{"formula": "Ti2CAs", "sg": "#166", "xc": "MS-PBEl", "heat of formation [eV per atom]": -0.86}
{"formula": "Si2Se3O", "sg": "C2", "xc": "DFT-r2SCAN", "mean electronic dielectric constant ε∞": 4.797, "orientationally averaged refractive index in the long-wavelength limit": 2.190}
{"formula": "Ti3HfAl8", "sg": "P3m1", "xc": "DFT-PBEsol", "frequency of the lowest Γ-point optical mode (negative values denote imaginary frequencies) [cm-1]": 108.8}
{"formula": "Na5H4F", "sg": "#12", "xc": "RPA@r2SCAN", "heat of formation [eV per atom]": -0.85}
{"formula": "Zr2InN", "sg": "#160", "xc": "DFT-HSE06", "heat of formation [eV per atom]": -1.18}
{"formula": "Zr2Cu3Ga", "sg": "#166", "xc": "DFT-PBEsol", "remark": "without LO-TO splitting", "top zone-centre optical mode [cm-1]": 283}
{"formula": "orthorhombic AgAlO2", "xc": "r2SCAN+D4", "mean electronic dielectric constant ε∞": 3.867, "orientationally averaged refractive index in the long-wavelength limit": 1.966}
{"formula": "WAlO4", "sg": "#12", "case": "shear strain of +1.5% between the [100] and [010] directions", "xc": "SCAN0", "computed VBM–CBM gap [eV]": 3.33}